First-principles data

Compound & Symmetry & System & Functional & Result \\
\hline
TaNb3B4 & Pm-3m & -0.8% uniaxial strain along [110] & PET-MAD-S 1.6 (machine-learned potential) & energy relative to the unstrained structure 0.730 meV atom⁻¹; uniaxial normal stress (compression negative) -2.441 GPa \\
monoclinic Ca2CuGe2 & C2/m & uniaxial strain ε = +0.5% along [100] & PET-OMat-S (machine-learned potential) & energy relative to the unstrained structure 0.132 meV atom⁻¹; uniaxial normal stress (compression negative) 0.391 GPa \\
Al4SiO8 & C2/m & -3.6% biaxial strain in the (001) plane, other dimensions held & PET-OMat-S+D3(BJ) (machine-learned potential) & energy relative to the unstrained structure 35.31 meV atom⁻¹; mean in-plane normal stress in the tension-positive convention -16.38 GPa \\
triclinic C9H9NO2 & P-1 & biaxially strained by -2.4% in the (001) plane & rVV10 & energy relative to the unstrained structure 0.947 meV atom⁻¹; mean in-plane normal stress in the tension-positive convention -0.775 GPa \\